Simulation summary

Formula; Space group; System; Functional; Remark; Result
tetragonal Ti3Pd5; P4/mmm; Ti-site Sr (Sr_Ti) (next to 10 Pd and 4 Ti), substitution level 1/12; DFT-PBEsol; -; substitution energy E_sub 2.4 eV
rhombohedral SrAg2Zn; R3m; neutral Zn vacancy (V_Zn), supercell of 32 atoms; r2SCAN+D3(BJ); -; density of states N(E) averaged over approximately EF ± 0.4 eV 0.424 states/eV per atom
rhombohedral In6GaN7; R-3; N-site O (O_N) (next to 6 In), x_O = 7.14%; DFT-PBEsol; -; density of states N(E) averaged over approximately EF ± 0.4 eV 0.064 states/eV per atom
tetragonal V3Cr2; I4/mmm; (001) face, 14.5 Å thin film; DFT-HSE06; -; calculated E_gap 0.0 eV
tetragonal TaRh; P4/nmm; neutral Ta vacancy (V_Ta), rhodium-rich, 32 atoms/cell; DFT-r2SCAN; -; energy of formation 2.6 eV
tetragonal Ta4Rh5In; P4/mmm; (110) face, 8.1 Å thin film; MACE-MPA-0 (machine-learned potential); -; surface energy σ 2.1 J m-2
trigonal CaCu2S2; P-3m1; (11-20) face, 11.5 Å thin film; DFT-r2SCAN; -; calculated E_gap 1.6 eV
tetragonal Ca2PdNi3As4; P-4m2; neutral Ni vacancy (V_Ni) (4-fold site), 30-atom supercell, elemental reference states; DFT-r2SCAN; -; energy of formation 0.4 eV
hexagonal CaCuAs; P-6m2; (11-20) face, 8.1 Å thin film; DFT (LDA); -; density of states N(E) averaged over approximately EF ± 0.2 eV 0.145 states/eV per atom
Co5Ag2Cu; P3m1; -; PBEsol+DMFT; -; "largest long-lived d-shell local moment in the paramagnetic state 1.390 Bohr magnetons; largest instantaneous d-shell magnetic moment 1.793 Bohr magnetons"
monoclinic In3Al3P5Sb; Pm; In-site Pb (Pb_In) (next to 4 P), substitution level 1/6; DFT-r2SCAN; -; substitution energy E_sub 1.6 eV
triclinic MnC2N2S2; P-1; -; r2SCAN+rVV10; -; "unit-cell parameter a 3.843 Å; unit cell dimension b 5.655 Å; unit-cell edge length c 6.098 Å"
MgRuCoGe; F-43m; (110) surface, 14.6 Å film; r2SCAN+rVV10; -; surface energy σ 2.0 J m-2
rhombohedral K3Na3As2PH3; R3; -; DFT-PBEsol; -; "longitudinal sound speed in the polycrystalline material 3.668 km/s; shear sound speed (polycrystalline) 2.012 km/s; Debye temperature from elastic wave velocities 233.4 K"
Ta4Co5; -; (100) slab, approximately 12 Å thick, {110} in cubic notation, with rhodium replacing the outermost cobalt; rev-vdW-DF2; -; density of states N(E) averaged over approximately EF ± 0.2 eV 0.806 states/eV per atom
monoclinic ZrSSe; P2/m; 2D slab, 3L; vdW-DF; -; electron band mass 0.41 m_0
tetragonal Ti5Mn4Co; P4/mmm; -; DFT-r2SCAN; doubtful; "unit-cell parameter a 2.994 Å; unit-cell edge length c 14.95 Å; calculated density 6.419 g/cm^3; average nearest-neighbor distance ⟨dNN⟩ 2.579 Å; shortest interatomic distance 2.563 Å"
monoclinic PdSe6Cl2; P21/c; neutral Se vacancy (V_Se) (site 3 of 3), supercell of 36 atoms; DFT-HSE06; -; "calculated largest Eg near the Fermi energy 1.598 eV; calculated HOMO-LUMO gap 1.598 eV"
Ga4PAs2Sb; Pm; Se substituting for As (site 1 of 2), 1 in 8; DFT-PBEsol; doubtful: the k-mesh, or the interpolation on it, may be too coarse; substitution energy E_sub 0.0 eV
GdPdSb; -; (10-10) slab, ~8 Å thick; PBEsol+U+SOC; -; work function Φ 4.5 eV
monoclinic RhClI2; C2/m; 2D slab, 2L; rVV10; -; energy of cleavage 0.3 J m-2
C15 LaFe2; Fd-3m; neutral La on the Fe site (La_Fe), supercell of 24 atoms; optPBE-vdW; -; "density of states N(E) averaged over approximately EF ± 0.4 eV 1.188 states/eV per atom; near-EF spin polarization -38.93 %; total spin magnetic moment of the cell 25.31 Bohr magnetons; largest single-site spin moment (m_max) 2.079 Bohr magnetons"
tetragonal Mg7NiO8; P4/mmm; -; DFT-r2SCAN; -; "unit-cell parameter a 4.201 Å; unit-cell edge length c 8.395 Å"
cubic V3Al2C; P4132; C-site B (B_C), x_B = 25%; DFT-PBEsol; -; density of states N(E) averaged over approximately EF ± 0.4 eV 0.533 states/eV per atom